A sheet of GeBi2Te4 was studied in vdW-DF-cx (remark: doubtful), where its EA equals 4.87 eV.